rev-vdW-DF2 run on α-cristobalite SiO2(101) surface with 4.9 single silanol groups per nm², band of the O-H stretch of hydrogen-bonded OH bonded to Si (2 modes per cell) at the reacting site before the step O-Hf(C5H5)(OH)2* + H2O → O-Hf(OH)3* + CpH (earlier: HfCp(NMe2)3 binds at O-H and loses NMe2 as HNMe2, then H2O replaces the grafted group's NMe2 with OH, releasing HNMe2 (twice)), simulation cell of 1.6 nm² (remark: not checked against measurements) finished: infrared intensity per cell for polarization perpendicular to the surface = 330 km/mol